First-principles data

interstitial N at the coincidence interface of tetragonal MoSi2(110) with N-terminated WC-type TaN(0001) (interfacial solute density of one atom per 0.71 nm², 4:9 surface cells in coincidence at 0.1°, TaN side strained by 2.8% and 2.5%) was studied in r2SCAN (remark: not checked against measurements; an idealized interface, with no sites tried inside the TaN; the fracture surfaces are metastable; the host has moments that may be an artifact), where its free-surface segregation energy from an interstitial site in bulk MoSi2 (negative if bound), solute on the MoSi2 fracture surface equals -5.09 eV.